At the r²SCAN level, a Ge dangling bond (backed by two Ge and one O) with added Br near the interface of GeO2 on Ge(001) (0.8 Å into the Ge from interface 1) (remark: one site in one model; the site was built around H, so may be tight; a lower structure may be missing; not checked against measurements) shows an energy gain on capture of a free Br atom (positive if bound) without change of the charge state 0 of 2.09 eV, an energy gained on binding a free bromine atom when the Fermi level lies at the valence band maximum of germanium of 2.09 eV, an energy required to remove Br as a free atom with E_F at the center of the Ge bandgap of 2.01 eV and an energy gained on binding a free bromine atom when the Fermi level lies at the conduction band minimum of germanium of 1.88 eV.